Simulation summary

trigonal TiTaW2 (P-3m1), ε_[11-20] = +2%, uniaxial; DFT (PBEsol); calculated VBM–CBM gap: 0.00 eV
hexagonal ErFe3Mn3Sn6 (P6mm); DFT (PBE); V/N: 17.7 Å³ per atom
Mo2S3Se, nanosheet, biaxially strained in plane by +1%; HSE06@PBE (remark: doubtful); conduction band minimum below the vacuum level: 3.55 eV
tetragonal YHF2 (P4/mmm); DFT (PBE) (remark: doubtful); harmonic average of the effective mass of holes over crystal directions: 0.806 m_e
theta-iron carbide; DFT (PBEsol); density of states N(E) averaged over approximately EF ± 0.4 eV: 0.985 states/eV per atom; spin polarisation near the Fermi level: -3.12 %; maximum spin magnetic moment on a single atom: 1.824 μ_B
orthorhombic TaCoAl2 (Fmmm), ε_[010] = +0.8%, uniaxial; DFT (PBEsol); net magnetic moment μ: 0.00 μ_B/atom
hexagonal CsBa2PI2 (P-6m2), +3.38% [0001]/[11-20] shear strain; PBE+D3 (remark: without LO-TO splitting); highest Γ-point phonon frequency: 218 cm^-1
monoclinic SbP4TaO10 (Pc); DFT (PBE); bulk modulus B: 39 GPa
orthorhombic SrZrSi2 (Amm2), +1% (001) biaxial strain; DFT (PBEsol); maximum first-shell Zr–neighbour separation r_max: 2.840 Å; lattice strain Δd/d0 of the (001) planes: -1.429 %
CaBiS2F (P4/nmm); rev-vdW-DF2; formation enthalpy: -1.90 eV/atom
orthorhombic CoFePt2Ni4 (Pmmm), -1.6% (001) biaxial strain; DFT-LDA; net magnetic moment μ: 0.92 μ_B/atom
Zn2RuPt (P4/mmm), at 2 GPa; DFT (PBEsol); density of states N(E) averaged over approximately EF ± 0.2 eV: 0.845 states/eV per atom
monoclinic SnGe3Se4 (C2/m); LAK (remark: doubtful: the gap is so narrow that the bands may be crossed or inverted); calculated lowest direct band-gap energy E_dir: 0.028 eV
trigonal InBSbAs (P3m1); PET-OMat-S (machine-learned potential); bulk modulus B: 60 GPa
rhombohedral In2Ga2AlP5 (R3m), -2.4% (0001) biaxial strain; PET-OMat-S (machine-learned potential); elastic strain energy: 12.75 meV/atom; mean in-plane stress σ∥ (positive = tensile): -3.848 GPa
BiScO3 (Pnma), -3% uniaxial strain along [100]; DFT (PBEsol); a-axis lattice constant: 5.667 Å; lattice parameter b: 8.072 Å; lattice constant c: 5.600 Å; D_calc: 7.830 g/cm^3; ⟨dNN⟩: 2.130 Å; minimum first-shell distance around Sc: 2.087 Å